| compound | case | method | remark | log10 of the desorption rate constant in s⁻¹ (200 °C) | log10 of the desorption rate constant in s⁻¹ (300 °C) | log10 of the desorption rate constant in s⁻¹ (400 °C) |
|---|---|---|---|---|---|---|
| SiH3Br on the Si/Ti-terminated C54 TiSi2(131) surface (a < b < c setting) | - | detailed balance with unit sticking on rev-vdW-DF2 | this method missed its lab check on binding energies; some starts fell apart, so it may be short-lived | -1.1 | 1.9 | 4.0 |
| Ni(dmap)2 adsorbed on Al-terminated Ni2Al3(10-11) | dmap: 1-dimethylamino-2-propoxide | detailed balance with unit sticking on optB88-vdW//rev-vdW-DF2 | the same calculation in rev-vdW-DF2 missed its lab check on binding energies | -40.0 | -29.8 | -22.6 |
| adsorbed P(CH3)3 on θ-CuAl2(101) with mixed Al/Cu termination | - | detailed balance with unit sticking on optB88-vdW//rev-vdW-DF2 | the same calculation in rev-vdW-DF2 missed its lab check on binding energies | 4.4 | 6.4 | 7.8 |
| SiFI3 on the Si-terminated (110) surface of Mo5Si3 | - | detailed balance with unit sticking on optB88-vdW//rev-vdW-DF2 | the same calculation in rev-vdW-DF2 missed its lab check on binding energies | 8.5 | 10.0 | 10.9 |
| Cu(Me-amd) adsorbed on Al/Cu-terminated η2-CuAl(001) (axes b < c < a) | Me-amd: N,N'-dimethylacetamidinate | detailed balance with unit sticking on r2SCAN+rVV10//rev-vdW-DF2 | the same calculation in rev-vdW-DF2 missed its lab check on binding energies | -31.8 | -22.8 | -16.5 |
| POF3/Rh(100) adsorption system | - | detailed balance with unit sticking on optB88-vdW//rev-vdW-DF2 | the same calculation in rev-vdW-DF2 missed its lab check on binding energies | 8.1 | 9.6 | 10.6 |
| SiClI3 adsorbed on the Co/Si-terminated CoSi2(110) surface | - | detailed balance with unit sticking on r2SCAN+rVV10//rev-vdW-DF2 | the same calculation in rev-vdW-DF2 missed its lab check on binding energies | 4.7 | 6.8 | 8.2 |
| Al(N(CH3)2)2(acac) adsorbed on Al-terminated NiAl(100) | acac: acetylacetonate | detailed balance with unit sticking on r2SCAN+rVV10//rev-vdW-DF2 | the same calculation in rev-vdW-DF2 missed its lab check on binding energies | -25.5 | -17.3 | -11.5 |